Calculated properties

Compound & Theory & Result \\
\hline
Co(CH$_2$CHCH$_2$)(CO) on Al/Co-terminated CoAl(110) & rev-vdW-DF2 & C-H bond length of the adsorbed species 1.18 Å; max. C-C bond length (adsorbate) 1.48 Å; Co-O bond length of the adsorbed species 1.97 Å; C-O bond length of the adsorbed species 1.26 Å \\
SiF$_3$CH$_3$* on the Si-terminated hexagonal MoSi$_2$(10-11) surface & rev-vdW-DF2 & C-H bond length of the adsorbed species 1.10 Å; C-Si bond length of the adsorbed species 1.83 Å; longest intra-adsorbate Si-F bond length 1.60 Å \\